Simulation summary

Compound; Symmetry; experiment; Method; Result
tetragonal Zn9Au2Y; I4_1/amd; -; r²SCAN; "lightness in the CIE L*a*b* color space 84; CIE 1976 a* coordinate 1; color parameter b* 0.00; C* value in CIELAB color space 1"
tarbuttite (Zn2PO5H); -; -; r²SCAN; "C24 -1.2 GPa; C25 17.7 GPa; C26 6.3 GPa; C34 -1.6 GPa; C35 20.9 GPa; C36 9.4 GPa"
triclinic C16H36I8N4O4Pb3; P-1; -; r²SCAN+rVV10; cell volume per atom 14 Å³ per atom
monoclinic HfTh2Ba3As6; C2/m; -; r²SCAN+rVV10; "closest Hf–As contact distance 2.82 angstrom; closest Th–As contact distance 2.98 angstrom; closest Ba–As contact distance 3.26 angstrom"
orthorhombic CCl3F; Pbca; -; r²SCAN+rVV10; "main component Vzz of the EFG tensor at C 1.10 ×10²¹ V/m²; EFG asymmetry parameter η at the C site 0.06; main component Vzz of the EFG tensor at F 29.4 ×10²¹ V/m²; EFG asymmetry parameter η at the F site 0.01"
monoclinic PdBa2P; P2_1/m; -; r²SCAN+rVV10; "average Bader volume per Ba atom 29.9 Å^3; average Bader volume per Pd atom 29.5 Å^3; average Bader volume per P atom 30.2 Å^3"
rhombohedral Mn2Ca3O8; R-3m; -; r²SCAN+U; magnetic moment 0.0 μ_B/atom
MgInGa2; Pmmn; -; r²SCAN; ρλ product along the least favorable axis 10.3 ×10⁻¹⁶ Ω m²
ZrNbNiP; P21/m; -; r²SCAN; formation energy per atom -0.9 eV/atom
L21 AlZnCu2; -; -; r²SCAN; "Cu 3d partial density of states at the Fermi level per eV per Cu atom 0.049; Zn 3d partial density of states at the Fermi level per eV per Zn atom 0.007; Al 3p partial density of states at the Fermi level per eV per Al atom 0.28"
tetragonal InRh2Hf2; P4/mbm; -; r²SCAN; "mean Bader charge on hafnium atoms 1.64 e; mean Bader charge on rhodium atoms -1.56 e; mean Bader charge on indium atoms -0.16 e"
tetragonal GaNi9V2; P4/mmm; -; r²SCAN; "width of the energy range where the principal components of Re ε differ in sign 0.00 eV; avg. Im ε_inter for λ from 800 to 2500 nm 57"
orthorhombic FeMnB; Cmcm; -; r²SCAN; "local magnetic moment on Mn 2.19 Bohr magnetons; local magnetic moment on Fe 2.65 Bohr magnetons; local magnetic moment on B -0.12 Bohr magnetons"
rhombohedral ZnCr3S6O24; R3; -; r²SCAN+U; "closest S–O contact distance 1.45 angstrom; closest Cr–O contact distance 1.93 angstrom; closest Zn–O contact distance 2.05 angstrom"
La3CoWO6S3; P63/m; -; r²SCAN; "closest W–O contact distance 1.93 angstrom; closest Co–S contact distance 2.29 angstrom; closest La–O contact distance 2.45 angstrom"
triclinic Li6FeV3P6O24; P1; -; r²SCAN+U; "closest P–O contact distance 1.51 angstrom; closest Li–O contact distance 1.92 angstrom; closest V–O contact distance 1.93 angstrom; closest Fe–O contact distance 1.96 angstrom"
monoclinic P; P2/m; P (red): Debye temperature = 325 K (0 K); r²SCAN+rVV10; "K/G 1.44; vl 5.05 km s⁻¹; transverse elastic wave velocity vt 3.04 km s⁻¹; Debye-averaged speed of sound 3.36 km s⁻¹; Debye characteristic temperature 367 K; minimum lattice thermal conductivity κ_min 0.83 W/(m K)"
orthorhombic Zn2Pd3Mg3; Immm; -; r²SCAN; "volume-normalized absorption cross section of a small nanosphere in water (400–700 nm) 25 μm²/μm³; volume-normalized absorption cross section of a small nanosphere in water (700–1350 nm) 2.7 μm²/μm³"
rhombohedral Ba3Al2H6P6O18; R-3; -; HSE; computed VBM–CBM gap 7.1 eV
double perovskite OsZnBa2O6; -; -; r²SCAN; "average Bader volume per Ba atom 21.0 Å^3; average Bader volume per Zn atom 8.6 Å^3; average Bader volume per Os atom 9.8 Å^3; average Bader volume per O atom 12.0 Å^3"
cubic Rh5MnSe8; F-43m; -; r²SCAN; "energy above the convex hull 42 meV per atom; E_coh 4.14 eV/atom; mass density 7.04 g/cc"
tetragonal Ga2VTi; P4/mmm; -; r²SCAN; "Im ε_inter at ħω = 0.5 eV 41; Im ε_inter at ħω = 0.75 eV 33; Im ε_inter at ħω = 1 eV 35; Im ε_inter at ħω = 1.25 eV 24; Im ε_inter at ħω = 1.5 eV 22; Im ε_inter at ħω = 2 eV 18"
monoclinic OsKOF4; C2/m; -; r²SCAN; "mean Bader charge on potassium atoms 0.92 e; mean Bader charge on osmium atoms 2.62 e; mean Bader charge on oxygen atoms -0.94 e; mean Bader charge on fluorine atoms -0.65 e"
hexagonal CuYSi; P-6m2; -; r²SCAN; "wavelength of the reflectance dip 430 nm; reflectance at the dip minimum 19 %"